r²SCAN predicts that Rb2Zn(N3)4 (space group Pca21, orthorhombic) has a modulus of rigidity of 7.6 GPa, a Young's modulus (Y) of 19.8 GPa, a ν of 0.29, a theoretical density of 2.70 g/cm^3, a bulk modulus of 15.2 GPa and an elastic anisotropy index Aᵁ of 0.81.
r²SCAN+rVV10 gives C3H5N4NaO6 (space group P21/c) a modulus of rigidity of 9.0 GPa, a Young's modulus (Y) of 23.6 GPa, a ν of 0.31, a theoretical density of 1.94 g/cm^3, a bulk modulus of 20.0 GPa and an elastic anisotropy index Aᵁ of 1.3.
r²SCAN predicts that RhPt6Sn (space group P4/mmm) has a modulus of rigidity of 58.8 GPa, a Young's modulus (Y) of 163 GPa, a ν of 0.38, a theoretical density of 18.4 g/cm^3, a bulk modulus of 234 GPa and an elastic anisotropy index Aᵁ of 0.30.
r²SCAN predicts that La2PdAgZn4 (space group Amm2, orthorhombic) has a modulus of rigidity of 24.7 GPa, a Young's modulus (Y) of 66.9 GPa, a ν of 0.35, a theoretical density of 7.73 g/cm^3, a bulk modulus of 75.8 GPa and an elastic anisotropy index Aᵁ of 1.5.
r²SCAN+rVV10 predicts that Pb2Cu3O2(NO3)2(SeO3)2 (space group Cmc21, orthorhombic) has a modulus of rigidity of 16.9 GPa, a Young's modulus (Y) of 45.4 GPa, a ν of 0.34, a theoretical density of 5.03 g/cm^3, a bulk modulus of 44.7 GPa and an elastic anisotropy index Aᵁ of 0.88.
r²SCAN predicts that copper hydrogen phosphate (CuHPO4) (space group R-3, rhombohedral) has a modulus of rigidity of 30.0 GPa, a Young's modulus (Y) of 73.5 GPa, a ν of 0.22, a theoretical density of 3.21 g/cm^3, a bulk modulus of 42.1 GPa and an elastic anisotropy index Aᵁ of 0.58.
r²SCAN+rVV10 gives BaLa3S4 (space group P63/mmc) a modulus of rigidity of 38.4 GPa, a Young's modulus (Y) of 98.2 GPa, a ν of 0.28, a theoretical density of 5.30 g/cm^3, a bulk modulus of 74.4 GPa and an elastic anisotropy index Aᵁ of 0.51.
r²SCAN predicts that Ca2AlSi3 (space group Imm2) has a modulus of rigidity of 37.5 GPa, a Young's modulus (Y) of 93.0 GPa, a ν of 0.24, a theoretical density of 2.52 g/cm^3, a bulk modulus of 52.4 GPa and an elastic anisotropy index Aᵁ of 2.3.